Calculated properties

compound; symmetry; theory; result
Cr3Si-type Nb3Sb; -; r2SCAN meta-GGA; "current spin polarization (I_maj − I_min)/(I_maj + I_min) 0.0 %; ħω_p (minimum over directions) 2.35 eV; free-carrier plasma frequency along the direction where it is highest 2.35 eV; ρλ 32.5 10⁻¹⁶ Ω m²; best-axis resistivity scaling figure of merit ρ0 × λ 32.5 10⁻¹⁶ Ω m²; ρ0λ along the worst transport axis 32.5 10⁻¹⁶ Ω m²"
tetragonal RuGa2; I4/mmm; r2SCAN+rVV10; current spin polarization (I_maj − I_min)/(I_maj + I_min) 0.0 %
monoclinic Ho2Sb5; P21/m; r2SCAN+rVV10; "current spin polarization (I_maj − I_min)/(I_maj + I_min) 0.0 %; √⟨v_F²⟩ 3.65 10⁵ m/s; ħω_p (minimum over directions) 0.90 eV; ρλ 63.5 10⁻¹⁶ Ω m²; best-axis resistivity scaling figure of merit ρ0 × λ 44.6 10⁻¹⁶ Ω m²; ρ0λ along the worst transport axis 178.6 10⁻¹⁶ Ω m²"
rhombohedral Nb3WS8; R3m; r2SCAN meta-GGA; "current spin polarization (I_maj − I_min)/(I_maj + I_min) 0.0 %; ħω_p (minimum over directions) 0.66 eV; free-carrier plasma frequency along the direction where it is highest 3.15 eV; ρλ 20.7 10⁻¹⁶ Ω m²; best-axis resistivity scaling figure of merit ρ0 × λ 14.1 10⁻¹⁶ Ω m²; ρ0λ along the worst transport axis 371.9 10⁻¹⁶ Ω m²"